First-principles data

## Mg2SiTe2Se2 in Fmm2
r2SCAN meta-GGA results
mean distance from Te to its nearest neighbour: 2.506 Å

## Ag2 Be1 Se3 Sn1 Te1 in P1
HSE06 hybrid DFT results
mean distance from Te to its nearest neighbour: 2.459 Å